Computed values

According to PET-OMAD-S (machine-learned potential), LiHfRhPb (F-43m) (remark: without LO-TO splitting) has an ω_max(Γ) of 360 cm⁻¹.